Computed values

formula & space group & case & functional & density of states N(E) averaged over approximately E$_F$ ± 0.4 eV [states/eV per atom] \\
\hline
trigonal Nb$_3$W$_2$C$_2$N$_3$ & P3m1, No. 156 & point defect B$_\text{C}$ (site 1 of 2), 25% B doping & PBE & 0.257 \\
orthorhombic PtNi$_3$Si$_4$ & Pmc2$_1$, No. 26 & - & PBEsol & 0.277 \\